Calculated properties

| compound | space group | system | functional | remark | result |
|---|---|---|---|---|---|
| orthorhombic InRhO3(001) slab | #62 | 5.3 Å slab | HSE06 | - | surface energy per unit area 1.65 J m-2 |
| tetragonal Hf2PdNi3Al2 | #115 | Fe_Ni (site 2 of 3), 1 out of 12 | r²SCAN | - | a-axis lattice constant 4.321 Å; c-axis lattice parameter 6.179 Å; mean distance between the dopant and its 8 nearest neighbours 2.619 Å; volumetric strain based on volume per atom -0.200 % |
| orthorhombic CsNa2As | #59 | Cd_Na, 1 out of 16 | BLYP | doubtful: it includes the strain energy of another functional's geometry | substitution energy 0.56 eV |
| 4Hc-tantalum diselenide | - | Sn_Se (site 1 of 4), 1 out of 24 | BEEF-vdW | - | DOS within ~0.4 eV of E_F 0.610 states/eV per atom |
| Ca2PdCuAl4 | Amm2 | - | r²SCAN | - | DOS within ~0.4 eV of E_F 0.367 states/eV per atom |
| delafossite ScCuO2 | #166 | Rh_Cu, 1 out of 13 | MACE-MPA-0 (machine-learned potential) | - | substitution energy 1.49 eV |
| rhombohedral MnFe3Ni3 | #160 | - | vdW-DF2 | - | DOS within ~0.4 eV of E_F 1.495 states/eV per atom; spin polarisation in the vicinity of the Fermi level -16.01 %; maximum site-projected spin moment 1.712 μ_B |
| rhombohedral ScRh4Ga3 | #166 | neutral Sc_Rh (14-fold site), 32-atom host supercell, chemical potentials taken from the elemental phases | r²SCAN+SOC | doubtful: it includes the strain energy of another functional's geometry | E_f 0.95 eV |
| rhombohedral gallium(II) sulfide | #166 | Pb_S, 1 out of 14 | LDA | doubtful: it includes the strain energy of another functional's geometry | substitution energy 3.70 eV |
| tetragonal Sc3Pd2(100) slab | #127 | 7.3 Å slab | HSE06 | - | work function φ 3.51 eV |
| rhombohedral PtAuAg2(11-20) slab | #166 | 4.2 Å slab | PBEsol | - | calculated VBM–CBM gap 0.00 eV |
| CuInSn | R-3m | (11-20) surface, 6.7 Å film | MS0 | - | DOS within ~0.2 eV of E_F 0.492 states/eV per atom |